With rev-vdW-DF2, we obtain for TiSe$_2$ (R$\bar{3}$m, #166) a ΔH$_f$ of -1.1 eV atom⁻¹. With PBEsol, we obtain for NbMoCr$_2$C$_2$ (Pm, #6) a volume per atom of 11 Å³ per atom. With HSE06, we obtain for ordered CdS$_{0.2}$Se$_{0.2}$Te$_{0.6}$ (Cm, #8) an a-axis lattice constant of 23.37 Å, a unit-cell parameter b of 4.484 Å, a c-axis length of 6.307 Å, a density of 5.509 g/cm³, an avg. NN distance r$_{NN}$ of 2.692 Å and an angle between the a and c axes of the conventional cell of 105.6 °. With PBEsol, we obtain for Nb$_2$V$_2$Pt (Pm, #6) (ordering with Pm symmetry, 55% of pairs unlike) a volume per atom of 15 Å³ per atom.